Simulation summary

Task: estimate the r2SCAN meta-GGA result for an In dangling bond (backed by two P and one O) with added OH near the interface of Al2O3 on In-terminated InP(001) (0.4 Å into the InP from interface 1, the upper cation-terminated (001) face of InP against Al2O3) (remark: one site in one model; shallow levels aren't counted; a lower structure may be missing; the passivant also bonds to other atoms).
Answer: stable charge across the gap of InP 0.00 e